Simulation summary

crystal  system  method  remark  result
added Y atom in a-Cu<sub>50</sub>Zr<sub>50</sub>  relaxed from the largest voids, mean over sites  DFT-r2SCAN  a learned potential made the glass  Bader charge of Y (at the easiest hop's saddle) 1.18 e; Bader volume of Y (at the easiest hop's saddle) 17.0 Å³; magnetic moment of Y (at the easiest hop's saddle) 0 μB; distance from Y to its nearest atom (at the easiest hop's saddle) 2.63 Å
Si0.5Ge0.5(100)-(2×1), with one H on each dimer atom  recoil ejection of Ge from the surface, kick along the outward normal to the Ge atom, which has 3 Ge-Ge and 1 Ge-Si bonds to the surface and lies 2.66 Å below the highest atom, 1.22 nm² cell at 0 K  DFT-r2SCAN  not checked against measurements  frozen-atom removal energy (to take neutral Ge far away with every atom frozen) 7.79 eV